{"formula": "monoclinic Ta2W3Mo2", "sg": "C2/m", "case": "Hf-on-Ta substitution, 1 in 8", "xc": "HSE06 hybrid DFT", "remark": "doubtful: it includes the strain energy of another functional's geometry", "ΔE_sub [eV]": 1.00}
{"formula": "tetragonal Hg5S2Te3", "sg": "I-4m2", "case": "As-on-S substitution, 1 in 10", "xc": "MACE-MPA-0 (machine-learned potential)", "ΔE_sub [eV]": 0.59}
{"formula": "Sc2C", "sg": "P-3m1", "case": "V substituting for Sc, 1 in 18", "xc": "HSE06 hybrid DFT", "remark": "doubtful: it includes the strain energy of another functional's geometry", "ΔE_sub [eV]": 0.97}
{"formula": "cubic Laves phase PuRh2", "case": "Ni-on-Rh substitution, 1 in 16", "xc": "DFT (PBEsol)", "ΔE_sub [eV]": 0.16}